Computed values

Within PET-MAD-S 1.6 (machine-learned potential), CsKGaInCl6 (R3) is found to have a G<sub>Hill</sub> of 5.80 GPa, an E<sub>VRH</sub> of 15.70 GPa, an elastic modulus C<sub>11</sub> of 24.62 GPa, an elastic modulus C<sub>12</sub> of 13.57 GPa, an elastic modulus C<sub>13</sub> of 14.40 GPa and an elastic modulus C<sub>33</sub> of 28.42 GPa. Within r2SCAN meta-GGA, SC16 GaAs (uniaxial strain ∥ [001]: +3%, transverse dimensions constant) is found to have a nearest-neighbor distance averaged over all atoms of 2.423 Å, a shortest As–neighbor distance in the first coordination shell of 2.423 Å and a longest As–X distance (X = first-shell neighbor) of 2.555 Å. ZnPtSr<sub>2</sub> (P4/mmm, #123) was studied in MS-B86bl, where its density of states N(E) averaged over approximately E<sub>F</sub> ± 0.2 eV equals 0.602 states/eV per atom and its total-energy difference E − E_R3m equals 218.6 meV atom⁻¹. AgCsSi<sub>2</sub> (P4<sub>2</sub>/mmc, #131) was studied in r2SCAN+D3(BJ), where its volume per atom equals 45 Å³ per atom.